Calculated properties

When the band of the skeletal bend at SiH2 bonded to N and O (mixed with the skeletal bend at C bonded to three C and N; rock of CH3 bonded to C; one mode per cell) at the reacting site before the step O-H* + O-SiH2(NHtBu)* → (O)2SiH2* + tBuNH2 (earlier: SiH2(NHtBu)2 binds at O-H and loses NHtBu as tBuNH2) on a-InGaZnO4 (6.9 OH/nm²) (cell covering 1.2 square nanometres) is calculated with DFT-PBEsol (remark: such values missed their lab check in r2SCAN+rVV10; one small patch, and a learned potential made the glass), the ν̃_harm is 496 cm-1. When a 5-atom Sn cluster on Ru(0001) covered by a full monolayer of H in fcc hollow sites is calculated with r2SCAN+rVV10 (remark: this method missed its lab check; reactions weren't searched for, so a lower one may exist), the relative energy of the surface-bond-cleaving geometry versus the lowest-lying intact geometry is 0.61 eV. We ran HSE06 on r2SCAN geometries on a Ga atom (bonded to 4 O; 3.11 Å from the defect) at an O vacancy with one H 2.5 Å away (charge -1; as H on metal; the missing O was bonded to 3 In; the metals nearest to the vacant site are In at 1.6 Å, In at 1.9 Å, In at 2.2 Å, Ga at 3.2 Å and In at 3.5 Å) in a-InGaO (In:Ga = 1:1) (remark: such values missed their lab check; a learned potential made the glass; metals trap two of the electrons, and in HSE06 such forms are almost never as stable as charge +1) and found that its ⁷¹Ga C_Q is 15.2 MHz. When HF/H3O⁺-mediated cleavage of the Zr–N bond in aqueous solution (oxidised zirconium nitride surface modelled as a Zr(OH)3-NHZr(OH)3 cluster) (via initial addition of the incoming ligand to the metal, 1 M etchant as a preformed complex, 3 added explicit waters) is calculated with PBE0-D3(BJ)/SMD//B3LYP-D4 (remark: this method missed its lab check; the change with temperature is unreliable; the metal has fewer neighbors than in many solids, so may react far more easily than its film; the metal may hold too few waters; ωB97M-V's barriers on metals are below measured ones; forms with a further bridge, which can be much lower, were left out), the base-10 logarithm of the per-bond Eyring rate in s⁻¹ at 80 °C and a pre-associated etchant concentration of 1 mol L⁻¹ is 4.1. When the B_C–Be_Si center in 4H-SiC (4H polytype, charge 0, spin 1/2, on the hexagonal site of Si and the quasi-cubic site of C, about Cs symmetry, nucleus: Be with 3 C at 1.77 to 1.82 Å, part of the defect, 2.44 Å from the atom with the most spin) is calculated with DD-PBE0 on HSE06 geometries (remark: this charge is never the stable one; probably depends on the cell's size), the ⁹Be Fermi contact parameter is 1.46 MHz, the axial component b of the beryllium-9 hyperfine tensor (A∥ = A_iso + 2b) is -0.60 MHz, the beryllium-9 nuclear quadrupole coupling constant (NQCC) is 2.04 MHz and the Voronoi atomic spin population ρ is 0.014 electrons. When the Nb_Hf–Si_Hf center in monoclinic HfO2 in P21/c (charge -1, spin 1, about C1 symmetry, nucleus: O with 1 Si at 1.86 Å, 2 Hf at 2.23 to 2.36 Å and 1 Nb at 2.24 Å, 2.24 Å from the atom with the most spin) is calculated with PBEsol on HSE06 geometries, the isotropic hyperfine parameter a for ¹⁷O is -3.13 MHz, the ¹⁷O anisotropic hfi parameter (A∥ − a)/2 is 1.29 MHz, the ¹⁷O nuclear quadrupole coupling e²Qq/h is -3.69 MHz and the Voronoi atomic spin population ρ is 0.051 electrons. When one NH3 molecule in hydrogenated amorphous silicon carbonitride (SiCN:H) with 21% H (modelled as Si46N32C26H28) (at one cell's bottleneck, in a ring of 7 Si, 2 C and 5 N atoms, centred 1.33 Å from the nearest atom of the undisturbed glass, closest contact H to H 1.70 Å) is calculated with transition-state theory on r2SCAN+rVV10 (remark: not checked against measurements; the glass is a bond-switching model; bonds of the glass change; may hold only below about 10^0 Pa; for the intact gas, which may also react with the glass; counted from a lower form of the glass; a lower path may be missing; uncertain by an order of magnitude or more; a real film may be far more permeable), the decadic logarithm of the gas permeability coefficient in mol·m⁻¹·s⁻¹·Pa⁻¹ for that cell at infinite dilution and 25 °C is -61.2. When the Mg_Al–Mg_Al center in alpha-Al2O3 (charge 0, spin 1, about Ci symmetry, nucleus: Al with 6 O at 1.83 to 1.98 Å, 1.96 Å from the atom with the most spin, mean of 2 alike) is calculated with DFT-HSE06, the ²⁷Al C_Q is 2.98 MHz, the quadrupole asymmetry parameter is 0.66, the Voronoi atomic spin population ρ is -0.006 electrons, the site-projected net spin of s character (PAW sphere) is -0.002 electrons, the local p-channel spin population (PAW-sphere projection) is -0.003 electrons and the integrated d spin density inside the atomic PAW sphere is -0.002 electrons.